Computed values

[DD-PBE0 on HSE06 geometries] cubic diamond (C), substitutional Sb, charge 0, spin 1/2, about C3v symmetry, nucleus: Sb with 7 C at 1.87 to 2.58 Å, part of the defect and with the most spin (remark: the cell is far too small for this state): e²qQ/h for ¹²¹Sb = 43.0 MHz, Voronoi atomic spin population ρ = 0.052 electrons